Computed values

We ran GGA-PBEsol on Cd3HgZn2Te3Se3 [Cm] and found that its G_VRH is 17.50 GPa, its isotropic Young's modulus in the Voigt–Reuss–Hill (VRH) scheme is 46.91 GPa, its ω_max(Γ) of the simulation cell is 206.8 cm⁻¹, its Cd₃HgZn₂Te₆–Cd₃HgZn₂Se₆ mixing energy (Cm endmembers as reference) is 10.59 meV per atom, its polycrystalline Poisson's ratio ν (Hill average) is 0.340 and its longitudinal sound velocity vl (polycrystalline) is 3.431 km s⁻¹.

When BiTeI [C2/m] is calculated with r²SCAN+D3(BJ), the average Te-site bond length (3 nearest neighbors) is 3.001 Å.